Calculations on the band of the bend of OH bonded to In and Zn (the higher in wavenumber of 2 such; one mode per cell) at the reacting site after the step O-H* + O-AlMe2* → (O)2AlMe* + CH4 (earlier: AlMe3 monomer binds at O-H and loses Me as CH4) on amorphous InGaZnO4 with 6.9 OH per nm² (1.2 nm² cell) with rev-vdW-DF2 (remark: not checked against measurements; one small patch, and a learned potential made the glass; the product may have lower forms) yield a per-cell infrared absorption intensity for light polarized normal to the surface of 1.5 km/mol. With PBEsol, we obtain for the band of the bend of OH bonded to Al (the higher in wavenumber of 2 such; one mode per cell) at the reacting site after the step O-H* + HfCl4 → O-HfCl3* + HCl on hydroxylated α-Al2O3(1-102), with 4.1 terminal OH and 4.1 bridging OH per nm² (1.2 nm² cell) (remark: not checked against measurements; the product may have lower forms; less sure, as it couples to atoms that were held) a per-cell infrared absorption intensity for light polarized normal to the surface of 0.8 km/mol. Calculations on the band of the bend of OH bonded to Ga and Hf (mixed with the Hf-O stretch of O bonded to Ga and Hf; Hf-O stretch of OH bonded to Hf; one mode per cell) at the reacting site after the step Hf-O-H* + GaMe3 → Hf-O-GaMe2* + CH4 (earlier: HfCl4 binds at O-H and loses Cl as HCl, then H2O replaces the grafted group's Cl with OH, releasing HCl (three times)) on Q³ α-cristobalite SiO2(101) surface (4.9 SiOH nm⁻²) (simulation cell of 1.6 nm²) with PBEsol (remark: not checked against measurements; the product may have lower forms; rough, from few k-points) yield a per-cell infrared absorption intensity summed over x and y in the surface plane of 30 km/mol. With rev-vdW-DF2, we obtain for the band of the rock of CH3 bonded to Si (the higher in wavenumber of 2 such; 3 modes per cell) at the reacting site after the step SiMe3(NMe2) → SiMe3* + NMe2* on clean Cu(110) (simulation cell of 1.1 nm²) (remark: not checked against measurements; the product may have lower forms) a per-cell infrared absorption intensity for light polarized normal to the surface of 51 km/mol. With PBEsol, we obtain for the band of the antisymmetric C-H stretch of CH3 bonded to C (6 modes per cell) at the reacting site after the step Si-H* + Hf(NEtMe)4 → Si-Hf(NEtMe)3* + HNEtMe on Si0.5Ge0.5(100)-(2×1):H (one H bonded to each dimer atom) (simulation cell of 1.2 nm²) (remark: not checked against measurements; one random arrangement of the alloy; the product may have lower forms; rough, from few k-points) a per-cell infrared absorption intensity summed over x and y in the surface plane of 110 km/mol. Calculations on the band of the C-H stretch of CH3 bonded to N (the higher in wavenumber of 2 such; 2 modes per cell) at the reacting site after the step SiMe3(NMe2) → SiMe3* + NMe2* on bare Mo(110) (1.1 nm² cell) with rev-vdW-DF2 (remark: not checked against measurements; the product may have lower forms) yield a per-cell infrared absorption intensity for light polarized normal to the surface of 46 km/mol. With PBEsol, we obtain for the band of the symmetric Ga-Cl stretch of Cl bonded to Ga (mixed with the Si-Ga stretch of Ga bonded to two Cl and Si; motion of the slab's own bonds; one mode per cell) at the reacting site after the step GaCl3(g) → GaCl2* + Cl* (at two bonded surface atoms (bare Si and bare Si)) on Si(110) surface with all other sites capped by H (simulation cell of 1.3 nm²) (remark: not checked against measurements; the product may have lower forms; less sure, as it couples to atoms that were held) a per-cell infrared absorption intensity for light polarized normal to the surface of 12 km/mol. With PBEsol, we obtain for the band of the scissor of NH2 bonded to Si (the lower in wavenumber of 2 such; one mode per cell) at the reacting site after the step N-H* + Hf(NMe2)4 → N-Hf(NMe2)3* + HNMe2 on β-Si3N4(10-10) with 4.5 NH2 and 4.5 NH per nm² (1.3 nm² cell) (remark: not checked against measurements; the product may have lower forms; rough, from few k-points) a per-cell infrared absorption intensity summed over x and y in the surface plane of 5.4 km/mol. With r²SCAN+rVV10, we obtain for the band of the O-H stretch of hydrogen-bonded OH bonded to two Hf (the lower in wavenumber of 2 such; one mode per cell) at the reacting site before the step O-H* + O-HfCl3* → (O)2HfCl2* + HCl (earlier: HfCl4 binds at O-H and loses Cl as HCl; one surface proton had also moved) on hydroxylated monoclinic HfO2(001) (bridging OH density 7.6 nm⁻²) (simulation cell of 1.1 nm²) (remark: not checked against measurements) a per-cell infrared absorption intensity for light polarized normal to the surface of 0.2 km/mol. Calculations on the band of the bend of CH bonded to two C and Co (the 5th highest in wavenumber of 6 such; 2 modes per cell) at the reacting site after the step CoCp(CO)2 → Co(C5H5)(CO)* + CO* on clean Ir(111) (simulation cell of 1.0 nm²) with rev-vdW-DF2 (remark: not checked against measurements; the product may have lower forms) yield a per-cell infrared absorption intensity for light polarized normal to the surface of 1.9 km/mol. Calculations on the band of the antisymmetric N-H stretch of weakly hydrogen-bonded NH2 bonded to Al (2 modes per cell) at the reacting site before the step N-H* + N-Hf(NH2)3* → (N)2Hf(NH2)2* + NH3 (earlier: HfCl4 binds at N-H and loses Cl as HCl, then NH3 replaces the grafted group's Cl with NH2, releasing HCl (three times)) on AlN(10-10), with one NH2 on each top Al and one H on each top N (0.9 nm² cell) with PBEsol (remark: not checked against measurements; another conformer than in r2SCAN+rVV10; rough, from few k-points) yield a per-cell infrared absorption intensity summed over x and y in the surface plane of 170 km/mol. Calculations on the band of the rock of CH3 bonded to N (mixed with the antisymmetric N-C stretch of CH3 bonded to N; the 3rd highest in wavenumber of 4 such; one mode per cell) at the reacting site after the step Hf(NMe2)4 → Hf(NMe2)3* + NMe2* on clean Ru(0001) (simulation cell of 1.0 nm²) with r²SCAN+rVV10 (remark: not checked against measurements; the product may have lower forms) yield a per-cell infrared absorption intensity for light polarized normal to the surface of 0.0 km/mol.